hybrid DFT (HSE06) run on As dangling bond (backed by two Ga and one As) with S in place of the As near the interface of Al2O3 on As-terminated GaAs(001), 1.2 Å into the GaAs from interface 2, the lower As-terminated (001) face of GaAs against Al2O3 (remark: one site in one model; this method missed its lab check) finished: thermodynamic charge transition level ε(0/-1) referenced to the GaAs valence band maximum = 0.92 eV, thermodynamic charge transition level ε(-1/-2) referenced to the GaAs valence band maximum = 0.95 eV